DFT results

With optB86b-vdW, we obtain for Ta2CN (space group No. 156) ((0001)-plane biaxial strain: -3%) a DOS near EF (about ±0.2 eV) of 0.534 states/eV per atom and a ⟨vF⟩ of 3.830 10⁵ m/s.
Calculations on TaNbC2 (space group No. 25) (fixed TaNbN2 cell) with optB88-vdW yield a DOS near EF (about ±0.2 eV) of 0.744 states/eV per atom.
With WC, we obtain for L21 Fe2CoGa (space group Fm-3m) a DOS near EF (about ±0.2 eV) of 1.136 states/eV per atom, a ⟨vF⟩ of 2.743 10⁵ m/s, a spin polarization near the Fermi level of -58.06 % and a largest on-site spin moment of 2.191 μ_B.
Calculations on InRu (space group No. 221) with GGA-PBE yield a DOS near EF (about ±0.2 eV) of 1.099 states/eV per atom and a ⟨vF⟩ of 3.804 10⁵ m/s.
With GGA-PBEsol, we obtain for MnFePd6 (space group P4/mmm) (on the lattice of MnFeNi6) a DOS near EF (about ±0.2 eV) of 0.778 states/eV per atom, a spin polarization near the Fermi level of -0.13 % and a largest on-site spin moment of 3.182 μ_B.
With PBE+D3(BJ), we obtain for VSnS2Se2 (space group P3m1) (-0.8% biaxial strain in the (0001) plane) a DOS near EF (about ±0.2 eV) of 0.352 states/eV per atom, a spin polarization near the Fermi level of 73.14 %, a largest on-site spin moment of 1.148 μ_B, an energy relative to the unstrained structure of 1.125 meV per atom and a mean in-plane normal stress in the tension-positive convention of -1.103 GPa.
Calculations on Ga2AlAsSb2 (space group No. 119) with RPBE (remark: doubtful: the k-mesh, or the interpolation on it, may be too coarse) yield a DOS near EF (about ±0.2 eV) of 0.390 states/eV per atom.
With revPBE, we obtain for NbWAsP3 (space group Cm) (at 8 GPa) a DOS near EF (about ±0.2 eV) of 0.374 states/eV per atom.
With r2SCAN+D3(BJ), we obtain for MoReS4 (space group No. 160) (at a pressure of 6 GPa) a DOS near EF (about ±0.2 eV) of 0.630 states/eV per atom.
With GGA-PBE, we obtain for HfOs (space group Pm-3m) a DOS near EF (about ±0.2 eV) of 0.178 states/eV per atom, an isotropically averaged Drude plasma energy of 4.528 eV and a ρ0λ averaged over transport directions of 22.30 10⁻¹⁶ Ω m².
Calculations on HfWCN (space group P3m1) with rSCAN yield a DOS near EF (about ±0.2 eV) of 0.367 states/eV per atom and a ⟨vF⟩ of 3.630 10⁵ m/s.
Calculations on TiTaC2 (space group No. 59) (applied [001]–[100] shear of +1.5%) with rev-vdW-DF2 yield a DOS near EF (about ±0.2 eV) of 0.296 states/eV per atom, an energy relative to the unstrained structure of 1.949 meV per atom and a shear component of the stress tensor of 3.916 GPa.
Calculations on Sb2Al3As5 (space group No. 160) with LDA yield a DOS near EF (about ±0.2 eV) of 0.273 states/eV per atom.
Calculations on TaNbB2 (space group No. 38) (applied [001]–[100] shear of +0.75%) with GGA-PBE yield a DOS near EF (about ±0.2 eV) of 0.220 states/eV per atom and a ⟨vF⟩ of 6.086 10⁵ m/s.
With GGA-PBEsol, we obtain for WC-type molybdenum monophosphide ((0001)-plane biaxial strain: -1%) a DOS near EF (about ±0.2 eV) of 0.372 states/eV per atom, a ⟨vF⟩ of 6.455 10⁵ m/s, an energy relative to the unstrained structure of 3.655 meV per atom and a mean in-plane normal stress in the tension-positive convention of -3.998 GPa.
Calculations on LaAlSc2O6 (space group No. 123) with GGA-PBEsol (remark: doubtful) yield a DOS near EF (about ±0.2 eV) of 0.408 states/eV per atom.
Calculations on NaCl-type lanthanum monoarsenide ((001)-plane biaxial strain: +4.5%) with vdW-DF-cx (remark: doubtful) yield a DOS near EF (about ±0.2 eV) of 0.098 states/eV per atom.
Calculations on titanium (space group No. 191) (at a pressure of 2 GPa) with GGA-PBEsol yield a DOS near EF (about ±0.2 eV) of 0.972 states/eV per atom and a ⟨vF⟩ of 2.286 10⁵ m/s.
With PW91, we obtain for Ba2Ag2PBi (space group No. 187) (remark: doubtful) a DOS near EF (about ±0.2 eV) of 0.075 states/eV per atom.
With r²SCAN, we obtain for L21 MnFe2Al (remark: not the ground state; doubtful) a DOS near EF (about ±0.2 eV) of 1.114 states/eV per atom and a spin polarization near the Fermi level of -41.36 %.
With r²SCAN, we obtain for MnFePd3Ni3 (space group No. 47) a DOS near EF (about ±0.2 eV) of 0.462 states/eV per atom, a spin polarization near the Fermi level of -43.76 % and a largest on-site spin moment of 3.932 μ_B.
With rev-vdW-DF2, we obtain for TiNbMo2 (space group No. 44) ((001)-plane biaxial strain: +2.4%) a DOS near EF (about ±0.2 eV) of 0.961 states/eV per atom, an energy relative to the unstrained structure of 14.68 meV per atom and a mean in-plane normal stress in the tension-positive convention of 5.316 GPa.
With WC, we obtain for WMn2Al (space group Fm-3m) a DOS near EF (about ±0.2 eV) of 0.787 states/eV per atom, a ⟨vF⟩ of 2.288 10⁵ m/s, a spin polarization near the Fermi level of -67.22 % and a largest on-site spin moment of 0.554 μ_B.
With GGA-PBE, we obtain for CaMnFeP2 (space group No. 119) (biaxially strained by +2% in the (001) plane, cell otherwise fixed) a DOS near EF (about ±0.2 eV) of 0.821 states/eV per atom, an energy relative to the unstrained structure of 10.87 meV per atom and a mean in-plane normal stress in the tension-positive convention of 5.848 GPa.